First-principles data

compound  symmetry  case  theory  remark  result
amorphous Al<sub>2</sub>O<sub>3</sub> film on amorphous InGaZn<sub>4</sub>O<sub>7</sub>  -  O atom (bonded to 3 In at 2.06 to 2.33 Å; 2.1 Å from the defect's centre; 2.5 Å into the amorphous InGaZn4O7 from the interface) at an O vacancy (charge +2; 1.4 Å into the amorphous InGaZn4O7 from the interface) in a stack  r2SCAN ΔSCF on HSE06 geometries  atoms' shifts narrowly missed their lab check; one small model of the interface  ΔE<sub>B</sub>(O 1s) referenced to the average line position inside the a-InGaZn<sub>4</sub>O<sub>7</sub> layer without the defect 0.24 eV
gallium zinc oxide (amorphous, 1 Ga per 5 Zn)  -  O atom (of those within 4 Å) whose 1s level changes most at an O vacancy (charge 0)  LAK with a full core hole on r2SCAN geometries  such values missed their lab check; a learned potential made the glass; some sites include a lasting rearrangement of the glass  averaged shift in the mean absorption energy of the O K edge relative to the same atom without the defect, 3 sites bonded to 3 Zn 0.06 eV; averaged shift in the mean absorption energy of the O K edge relative to the same atom without the defect, 9 sites bonded to 4 Zn 0.06 eV
(110)-oriented Si with an otherwise H-saturated surface  -  reaction I* + H* → HI(g) (recombinative desorption) at two bonded surface atoms (Si-I and Ge-H), cell area 1.25 nm²  HSE06-D3(BJ)//r2SCAN+rVV10 with a ωB97M-V cluster correction  not checked against measurements  ΔE<sub>rxn</sub> (to separated products) 2.86 eV; ΔE to the adsorbed products (before desorption) 2.70 eV; energy cost of releasing the product molecule from the surface into the gas phase 0.17 eV
ScAl  Pm-3m  vacancy-mediated migration of Cu, occupying the Sc lattice site, associated with a missing Sc atom  RPBE on r2SCAN geometries  not checked against measurements; the whole cell distorts, so it may depend on the cell's size; an upper bound; activation energies built on it missed their lab check  activation energy for migration in three dimensions 1.50 eV; maximum saddle-point energy of the dopant-moving jumps, with the lowest dopant–vacancy pair as zero 0.99 eV
wurtzite AlN  P63mc  Co on Al's site, net spin 3 μB at charge -1 and 2 μB at charge -2  HISS  -  offset ΔQ of the potential energy curve minima for charge states -1 and -2 0.95 amu^½ Å; maximum displacement of any atom between the q = -1 and q = -2 geometries 0.13 angstrom
indium zinc oxide (amorphous, 1 In per 3 Zn)  -  In atom (with a share of the trapped electrons; neighbours O at 2.19, 2.21, 2.24 and 2.36 Å; H at 2.32 Å; nearest metal In at 2.88 Å; 2.06 Å from the defect) at an O vacancy holding one H (charge -1; as H on metal; the missing O was bonded to 2 In and 1 Zn; nearest metals Zn at 1.9 Å, In at 2.1 Å, In at 2.2 Å, Zn at 2.6 Å and Zn at 2.9 Å)  HSE06 on r2SCAN geometries  such values missed their lab check, which had only other elements; a learned potential made the glass; it may ionize in a larger cell; metals trap two of the electrons, and in HSE06 such forms are almost never as stable as charge +1  C_Q (e²qQ/h) of ¹¹⁵In 251 MHz; η (EFG) 0.30
Al  Fm-3m  S in an interstitial position, at 1 bar S<sub>2</sub>, assuming no compound formation  r²SCAN  not checked against measurements  log10 of the sulfur solubility (atoms per host atom) at 100 °C -25.4; log10 of the sulfur solubility (atoms per host atom) at 400 °C -16.2; log10 of the sulfur solubility (atoms per host atom) at 800 °C -11.8
bare rutile TiO2(110)  -  ordered monolayer of the phosphonic acid C18H39O3P (R-PO(OH)2 → RPO3H* + H*, R = octadecyl, H* on a surface anion), 5.23 molecules per nm², 2 per cell  rev-vdW-DF2  not checked against measurements; sensitive to the slab's thickness; not every molecule is bonded to the surface; protons moved, so the layer isn't quite the equation's product  energy of reaction per attached molecule starting from the unfunctionalised substrate and the gas (negative if downhill) -3.27 eV; monolayer formation energy per unit area from the uncoated surface and the gas (negative if favourable) -17.1 eV/nm²
a shorted capacitor of polar (Pca21) HfO2 (001) between Hf(0001) electrodes  -  8 cation planes thick, hcp Hf strained to fit the film, abrupt single-domain model, polarization counted from cubic fluorite  LDA on r2SCAN+rVV10 geometries  not checked against measurements; the electrode is strained by up to 5.6%  electric field in the film perpendicular to the interfaces (positive in the polarisation direction) 3.5 MV/cm
unpassivated clean InAs(110) surface  -  reaction As(CH3)3(g) → As(CH3)2* + CH3* (dissociative adsorption; As(CH3)2 goes to the As atom and CH3 to the In atom) at two bonded surface atoms (bare In and bare As), 1.57 nm² supercell  RPBE//r2SCAN+rVV10  not checked against measurements  ΔE<sub>ads</sub> before reaction (negative if bound) -0.17 eV; E(product) − E(separated reactants) 0.14 eV
the reaction SiH4* + Cl* → SiH3* + HCl* on Si-terminated MnP-type RhSi(011) (axes b < a < c) precovered with 8.8 Cl per nm²  -  1.58 nm² cell  RPBE//rev-vdW-DF2  DFT didn't follow the whole path  E<sub>a</sub> relative to separately adsorbed reactants 1.59 eV; reverse activation energy relative to the separately adsorbed products 1.43 eV
Pt(CO)<sub>2</sub>⁻ + C<sub>2</sub>H<sub>4</sub> channel of dissociative attachment to Pt(C<sub>2</sub>H<sub>4</sub>)(CO)<sub>2</sub> in the gas phase  -  -  CCSD(T)//ωB97X-D3(BJ)  not checked against measurements  minimum energy thermochemically required for the reaction at 0 K 0.16 eV
β-Ga2O3  C2/m  Li on Ga's site next to N on O's site, charge 0, spin 1/2, on the O site with 3 Ga at a mean 1.91 Å and the Ga site with 6 O at a mean 2.00 Å, about C1 symmetry, nucleus: O with 3 Ga at 1.83 to 1.94 Å, 2.83 Å from the atom with the most spin  DD-PBE0 on HSE06 geometries  -  a<sub>iso</sub>(¹⁷O) -6.73 MHz; ¹⁷O anisotropic HFCC A<sub>aniso</sub> (A∥ = A<sub>iso</sub> + 2A_aniso) -3.22 MHz; ¹⁷O quadrupolar coupling constant C<sub>Q</sub> 6.72 MHz; spin density integrated over the atom's Voronoi cell 0.017 electrons
the reaction HCOOH* → COOH* + H* on Ir(111) precovered with 3.9 CO per nm²  -  1.03 nm² cell  optB88-vdW//rev-vdW-DF2  the same calculation in rev-vdW-DF2 missed its lab check on clean surfaces' barriers  E<sub>TS</sub> − E<sub>IS</sub>, with the adsorbed reactant as initial state 0.85 eV; reverse activation energy relative to the separately adsorbed products 1.24 eV; transition-state energy relative to that on the clean surface, both referenced to the gas phase 0.20 eV
Al<sub>2</sub>O<sub>3</sub> on In<sub>0.5</sub>Ga<sub>0.5</sub>As(001) with As termination  -  Al atom (bonded to 1 F at 1.77 Å, 4 O at 1.94 to 2.29 Å and 1 As at 2.58 Å; bonded to the added F; 1.3 Å into the amorphous Al2O3 from the interface) at an As dangling bond (backed by one Al, one Ga and one In) with added F (charge -2; 0.1 Å into the In0.5Ga0.5As from the interface) in a stack  r2SCAN ΔSCF on HSE06 geometries  atoms' shifts narrowly missed their lab check; one small model of the interface; the alloy is an ordered stand-in; the passivant doesn't stay bonded at the defect; the defect has rebonded away from its first site; the frozen core made Al's shifts 12% off in test molecules  Al 2p core-level shift relative to the same atom in the defect-free structure -0.66 eV
step in which adsorbed Al(CH3)3 and adsorbed RuF5 react to give adsorbed Al(CH3)3F and adsorbed RuF4 on Al/Ru-terminated RuAl(110)  -  -  harmonic transition-state theory on RPBE//rev-vdW-DF2  only an estimate, as no saddle converged  log10 of the site-normalized forward rate constant in s⁻¹ at unit coverages, 200 °C 0.8; log10 of the site-normalized forward rate constant in s⁻¹ at unit coverages, 300 °C 2.7; log10 of the site-normalized forward rate constant in s⁻¹ at unit coverages, 400 °C 4.0
dissociation of adsorbed SiCl<sub>2</sub>OCH<sub>3</sub> into adsorbed CH<sub>3</sub>O and SiCl<sub>2</sub> on Si-terminated ZrSi<sub>2</sub>(021) (lattice parameters c < a < b)  -  -  optB88-vdW//rev-vdW-DF2  the same calculation in rev-vdW-DF2 missed its lab check  E<sub>TS</sub> − E<sub>IS</sub>, with the adsorbed reactant as initial state 1.04 eV
α-Al<sub>2</sub>O<sub>3</sub>(0001) (hydroxylated, bridging OH: 15.3 nm⁻²)  -  those unreacted O-H bonds that were held in place (16 per cell) around the step O-SiMe3* + AlMe3 → O-AlMe2* + SiMe4 (earlier: SiMe3(NMe2) binds at O-H and loses NMe2 as HNMe2), 1.4 nm² surface cell  finite-field PBEsol  not checked against measurements; the product may have lower forms; each bond is taken as a local mode  total IR intensity of their stretching modes after the reaction step (electric field normal to the surface) 81 km/mol
aqueous cleavage of the Si-F bond of Si(OSiH3)3-F (a cluster model of fluorinated SiO2) by H3PO4  -  3 additional explicit H₂O, etchant at 1 mol L⁻¹, associative reaction path  ωB97M-V/SMD//B3LYP-D4  this method missed its lab check  electronic energy of the adduct intermediate relative to the separated reactants -38.2 kJ/mol
TaAl<sub>3</sub>  I4/mmm  D0₂₂ structure, equibiaxial tension in (110), normal direction relaxed  r²SCAN  -  perpendicular strain ε<sub>⊥</sub> at an in-plane biaxial strain of 12% -2.5 %
unpassivated clean GaAs(110) surface  -  reaction Bi (adatom) + As (top layer) → Bi (top layer) + As (adatom) (incorporation of an adatom), 1.35 nm² supercell  HSE06-D3(BJ)//r2SCAN+rVV10  not checked against measurements  ΔE of incorporation (negative = energetically favorable) 0.70 eV
a Ga vacancy near the interface of SiO2 on GaN(1-100)  -  6.3 Å into the GaN from interface 1, at a site bonded to 4 N  HSE  one site in one model; this method missed its lab check  U_eff = E(q+1) + E(q−1) − 2E(q) at q = -1 0.41 eV; U_eff = E(q+1) + E(q−1) − 2E(q) at q = -2 0.51 eV
BN  F-43m  N primary knock-on atom (PKA), E<sub>recoil</sub> = 56.3 eV, single run, T = 0 K, N = 184 atoms, CN = 4 (B), PKA direction [0.32 -0.48 1], 26° off the PKA→B bond vector, impact parameter b = 0.6 Å to N 4.4 Å ahead  HSE06 on r2SCAN geometries  not checked against measurements  stored energy of the relaxed damage 15.31 eV
intermediate in aqueous HF cleavage of the Hf-N bond of HfF<sub>3</sub>-NHHf(OH)<sub>3</sub>, a cluster model of an oxidised Hf nitride surface  -  3 further explicit waters, etchant at 1 mol/L, a path on which the metal first binds the new group; at this point: with the bond whole and a new group other than water on the metal  ωB97M-V/SMD//B3LYP-D4  -  Wiberg bond order between the central Hf and the leaving N 0.45; intrinsic atomic orbital partial charge on the central hafnium atom 1.88 e; IAO atomic charge on the departing N atom -1.00 e; Wiberg bond index (WBI) for the new Hf-O bond 0.37